Simulation summary

La2Mg4NiAg (Amm2, No. 38) | r²SCAN | ħω_p: 2.96 eV | root-mean-square Fermi velocity: 3.99 ×10⁵ m/s | ρ·λ: 23.9 ×10⁻¹⁶ Ω m² | ωp,min: 2.33 eV | maximum Drude plasma frequency: 3.64 eV | best-axis ρλ: 16.7 ×10⁻¹⁶ Ω m²
Ti2Fe3Pt4 (C2/m, No. 12) | r²SCAN | average Bader charge of Ti: 1.53 e | average Bader charge of Fe: 0.42 e | average Bader charge of Pt: -1.08 e
CsAgPSe3 (P21/c, No. 14) | r²SCAN+rVV10 shifted to the HSE06 gap | n∞: 2.36 | electronic dielectric constant: 5.56 | real refractive index (589 nm): 2.52 | Δn(λ → ∞): 0.193 | birefringence (λ = 589 nm): 0.195 | direct-transition absorption onset at α = 1 × 10⁴ cm⁻¹: 2.79 eV
V6BP2 (P-62m, No. 189) | r²SCAN | volume-normalized absorption cross section of a small nanosphere in water (400–700 nm): 11 μm²/μm³ | volume-normalized absorption cross section of a small nanosphere in water (700–1350 nm): 3.3 μm²/μm³
Au2RhIn (I-4m2, No. 119) | r²SCAN | reflectivity (450 nm): 45 % | reflectivity (550 nm): 50 % | reflectivity (633 nm): 51 % | reflectivity (650 nm): 51 %
MgRh2Bi2 (Pmmn, No. 59) | r²SCAN | DOS at the Fermi level: 0.45 per eV per atom
Ni5Pt2 (C2/c) | r²SCAN | first-neighbor distance r(Ni–Ni): 2.46 Å | nearest-neighbour bond length d(Ni–Pt): 2.51 Å
YTiNbO6 (P-31c) | r²SCAN with spin–orbit coupling | spin splitting ΔEVB: 0.00 meV | k-linear spin-splitting coefficient of the valence band: 0.00 eV Å | spin-orbit-induced spin splitting in the conduction band: 0.00 meV | spin-splitting coefficient α for conduction electrons: 0.00 eV Å